DFT results

[PET-OMat-S (machine-learned potential)] ordered LaCuGe0.5Sn0.5 (P-6m2): lowest ω_opt(Γ) (< 0 if imaginary) = -30.28 cm^-1
[r2SCAN] Li2AuCuTe2 (P-6m2): V/N = 22.4 Å3/atom
[PBEsol] Ca2SnTe3 (Immm) (remark: doubtful): direction-averaged hole mass m_h (harmonic mean) = 0.300 m_0
[r2SCAN+rVV10] RbSrMgIn (F-43m), fixed BaSrMgIn cell: mean density of states in a window of roughly ±0.2 eV centred on E_F = 0.889 states/eV per atom, ⟨v_F⟩ = 4.299 10⁵ m/s
[PET-OMAD-S (machine-learned potential)] InGa5Al2Sb8 (R3m): formation enthalpy = -0.11 eV/atom
[PBEsol] SiGe2 (Imm2): lowest ω_opt(Γ) (< 0 if imaginary) = 84.45 cm^-1
[PET-OMat-S (machine-learned potential)] Cd2Hg2SSe2Te (Amm2): bulk elastic modulus = 41 GPa
[r2SCAN] MgLaZn2Ge2 (P-3m1): mean density of states in a window of roughly ±0.2 eV centred on E_F = 0.294 states/eV per atom, ħω_p (directional average) = 5.237 eV, Drude ħω_p (ab-plane component) = 5.945 eV, c-axis Drude plasma frequency = 3.403 eV, direction-averaged ρλ = 15.71 10⁻¹⁶ Ω m², resistivity–mean free path product in the basal plane = 12.46 10⁻¹⁶ Ω m²